Computed values

Formula  Space group  Case  Method  Remark  Result  experiment
In2Ir2Fe2TiZr  P-4m2  cell parameters taken from ZrTiFe2Ir2Al2  PBEsol  -  density of states within about 0.2 eV of the Fermi level 0.214 states/eV per atom  -
TaHfTiSe6  P3m1  -  LDA  -  formation energy -1.09 eV per atom  -
Ga4BPAs4  Imm2  -1% biaxial strain in the (100) plane  PBE0  -  theoretical band gap 1.64 eV  -
W3TaS5Te3  P3m1  ε_biax = -0.75% in the (0001) plane  HSE06+D3(BJ)  -  density of states within about 0.4 eV of the Fermi level 0.165 states/eV per atom  -
Mo3PtB4  Pmmm  -  r2SCAN  -  volume 10.4 Å³ per atom  -
MnTiO4  P2_1/c  ε_biax = -1% in the (001) plane  PBEsol  -  electron effective mass 0.61 electron masses  -
In2Au2Sb  P-3m1  ε_biax = +1% in the (0001) plane  LDA  doubtful  density of states within about 0.2 eV of the Fermi level 0.398 states/eV per atom  -
MoW3O12  I4mm  ε_biax = +2% in the (110) plane  r2SCAN  -  volume 14.4 Å³ per atom  -
RbCsH2  P4/mmm  -  LDA  -  hole mass (harmonic mean over directions) 0.400 m_e  -
platinum(II) sulfide  P4_2/m  applied [100]–[001] shear of +2.25%  sX-LDA  -  theoretical smallest direct gap 1.291 eV  unstrained PtS (P42/mmc): optical gap 0.8 eV (298 K)
Ta6Ti2Zr  C2/m  -  SOGGA11  -  density of states within about 0.2 eV of the Fermi level 1.702 states/eV per atom  -
rock-salt LuBi  Fm-3m  -1.5% uniaxial strain along [001], other dimensions held  PET-OMAD-S (machine-learned potential)  -  lowest optical phonon at the zone centre (negative if imaginary) 97.42 cm⁻¹  -